First-principles data

At the r2SCAN+rVV10 level, the reaction SiMe2(nBu)(NMe2) → C8H20NSi* + H* (by C-H scission; SiMe2(nBu)(NMe2) = butyl(dimethylamino)dimethylsilane) on bare W(110) (1.13 nm² cell) (remark: crowded by its periodic images) shows a Bader charge on the reacting W atom in the transition state of 0.22 e, a Bader charge on the reacting C atom in the transition state of -1.01 e and a Bader charge on the reacting H atom in the transition state of -0.10 e. At the r2SCAN+rVV10 level, the reaction Ru(EtCp)2 → C14H17Ru* + H* (by C-H scission; Ru(EtCp)2 = bis(ethylcyclopentadienyl)ruthenium) on amorphous WO₃ with 4.1 × 10¹⁴ OH/cm² (model of W native oxide) (A = 1.46 nm² per cell) (remark: an unconfirmed saddle; one patch of a glass that a learned potential made) shows a Bader charge on the reacting W atom in the transition state of 2.96 e, a Bader charge on the reacting O atom in the transition state of -0.95 e, a Bader charge on the reacting C atom in the transition state of -0.38 e and a Bader charge on the reacting H atom in the transition state of 0.30 e.